r2SCAN shifted to the HSE06 gap gives olivine-type LiLuSiO₄ a n_a(589 nm) of 1.75, an index of refraction along b at a wavelength of 589 nm of 1.73 and a RI at 589 nm (along c) of 1.72.
r²SCAN gives BaAg₂Zn₄ (space group #139) an EFG tensor eigenvalue V_zz for Ba of -2.60 ×10²¹ V/m², a η_Q(Ba) of 0.00, a magnitude of the Ba quadrupole coupling constant of 14.8 MHz, a highest nuclear quadrupole resonance frequency of barium of 7.42 MHz, an EFG tensor eigenvalue V_zz for Ag of -2.01 ×10²¹ V/m² and a η_Q(Ag) of 0.00.
r2SCAN+rVV10 gives C7H15NaO7Te (space group P21) a H 1s electron count per atom (filled states) of 0.5, a hydrogen 1s band centre (filled states only, valence band top at zero) of -6.03 eV, a C 2p electron count per atom (filled states) of 2.8, a carbon 2p band centre (filled states only, valence band top at zero) of -4.73 eV, an O 2p electron count per atom (filled states) of 4.9 and an oxygen 2p band centre (filled states only, valence band top at zero) of -3.38 eV.
r2SCAN+rVV10 predicts that Cs2RbK2CuSb2 (space group R-3m) has a distance to the convex hull of 7 meV per atom, an E_coh per atom of 2.25 eV/atom, a density ρ of 4.00 g cm⁻³ and a formation energy per atom including spin-orbit coupling of -0.511 eV/atom.
r2SCAN+U predicts that RbMnGaF₆ (space group #149) has an effective DOS N_v (T = 300 K) of 2.7e+21 per cm³, a separation of the two highest valence bands in the VBM spin channel of 0.00 eV and an energy separation between the spin-up and spin-down valence-band maxima of 2.95 eV.
r²SCAN predicts that Zr₃Al₄C₆ (space group #166) has an elastic stiffness constant C11 of 401 GPa, an elastic stiffness constant C12 of 122 GPa, an elastic stiffness constant C13 of 85.7 GPa, an elastic stiffness constant C33 of 403 GPa, an elastic stiffness constant C44 of 138 GPa and an elastic stiffness constant C14 of -5.5 GPa.
r2SCAN+rVV10 predicts that PuSb (space group #123) has a N_6d(E_F) of Pu in states/(eV·Pu atom) of 0.36, a N_5f(E_F) of Pu in states/(eV·Pu atom) of 1.04, a N_5s(E_F) of Sb in states/(eV·Sb atom) of 0.002 and a N_5p(E_F) of Sb in states/(eV·Sb atom) of 0.13.
r2SCAN+rVV10 shifted to the HSE06 gap gives Cs₂Ca₃Cl₈ (space group #12) a n_∞ of 1.58, a high-frequency dielectric constant ε_∞ of 2.50, a refractive index n (λ = 589 nm) of 1.60, a zero-frequency electronic birefringence Δn(0) of 0.005, an optical anisotropy Δn (589 nm) of 0.005 and an Abbe number (ν_d) of 47.
r2SCAN+rVV10 predicts that Tl2US2F2 (space group C2/m) has an electron effective mass m_n* (density of states) of 1.8 m0, a CB effective density of states at 300 K of 6.2e+19 per cm³, a splitting between the lowest CB and the next like-spin CB of 0.02 eV, a spin splitting between the conduction band edges of 0.01 eV, a hole mass of 0.92 m0 and a m_dh* of 0.97 m0.
r²SCAN gives SrMnFeP₂ (space group #119) a real part of the dielectric constant at a wavelength of 633 nm of 7.4 and an optical dielectric constant (imaginary part, 633 nm) of 14.
r²SCAN gives Zr₃TiO (space group #221) (remark: metallic, and in good metals electrons carry most of the heat) a Pugh's ratio B/G of 1.85, a longitudinal wave speed c_L of 6.18 km s⁻¹, a v_t of 3.46 km s⁻¹, an average acoustic velocity of 3.85 km s⁻¹, a Debye temperature of 438 K and a κ_min of 1.1 W m⁻¹ K⁻¹.
r²SCAN gives VNi₄Pd₃ (space group #139) a cell volume per atom of 12.4 Å³/atom.
r²SCAN predicts that Ba2Zr6O13 (space group C2/m) has a mean atoms-in-molecules (AIM) basin volume for Ba of 25.6 Å3, a mean atoms-in-molecules (AIM) basin volume for Zr of 11.0 Å3 and a mean atoms-in-molecules (AIM) basin volume for O of 15.4 Å3.
HSE06 predicts that HgAsP (space group #160) has a theoretical energy band gap of 0.77 eV.
r²SCAN gives MgCoSn (space group P4/nmm) a magnitude of the Co quadrupole coupling constant of 22.8 MHz, a highest nuclear quadrupole resonance frequency of cobalt of 4.85 MHz, an EFG tensor eigenvalue V_zz for Sn of 0.83 ×10²¹ V/m² and a η_Q(Sn) of 0.18.
r²SCAN gives Ra₃In₂O₅F₂ (space group #139) an electron effective mass m* of 0.30 m0.
r2SCAN+rVV10 predicts that C10H12ClF6N4OPPtS (space group P-1) has a distance to the convex hull of 243 meV per atom, an E_coh per atom of 4.63 eV/atom, a density ρ of 2.52 g cm⁻³ and a formation energy per atom including spin-orbit coupling of -0.669 eV/atom.
r²SCAN predicts that SrRh₁₂Si₆ (space group #166) has a density of states at the Fermi energy of 0.50 per eV per atom.
r²SCAN predicts that YIr₃Si₂ (space group #191) has an unscreened plasma energy of the conduction electrons of 5.53 eV, a smallest principal Drude plasma energy ħω_p of 3.44 eV, a lowest plasmon energy of 19.29 eV, a fraction of incident sunlight absorbed by an opaque specimen of 40 %, a T_lum (film thickness 10 nm) of 24 % and a spectral width of the hyperbolic regime of 0.05 eV.
r2SCAN+U predicts that KTlUBr₆ (space group #163) has an in-plane (ab) hole effective mass of 4.8 m0.
r²SCAN predicts that Zr₂NiGe₂ (space group #12) has a mean atoms-in-molecules (AIM) basin volume for Zr of 15.1 Å3, a mean atoms-in-molecules (AIM) basin volume for Ni of 14.5 Å3 and a mean atoms-in-molecules (AIM) basin volume for Ge of 19.8 Å3.
r²SCAN predicts that Pb₃(SeO₃)₂I₂ (space group #15) has a Se–O nearest-neighbor distance of 1.68 Å, a Pb–O nearest-neighbor distance of 2.51 Å and a Pb–I nearest-neighbor distance of 3.22 Å.
r2SCAN+U gives SrCoRuO6 (space group P312) a distance to the convex hull of 50 meV per atom and a density ρ of 4.93 g cm⁻³.
r2SCAN+rVV10 predicts that BaPtSb (space group #109) has an unscreened plasma energy of the conduction electrons of 3.11 eV, a smallest principal Drude plasma energy ħω_p of 2.65 eV, a lowest plasmon energy of 11.99 eV, a quasi-static Q_LSPR (−ε_1/ε_2) at 633 nm of 0.38, a fraction of incident sunlight absorbed by an opaque specimen of 56 % and a T_lum (film thickness 10 nm) of 49 %.